Computed values

Compound & Symmetry & Method & Remark & Cu3BiS4–Li3BiS4 mixing energy (I-42m endmembers as reference) [meV per atom] \\
\hline
Li2CuBiS4 & I-42m & PET-MAD-S 1.6 (machine-learned potential) & doubtful: the cell and its end members may not have kept one structure & 4.995 \\
LiCu2BiS4 & I-42m & TM & doubtful: it includes the strain energy of another functional's geometry & 11.20 \\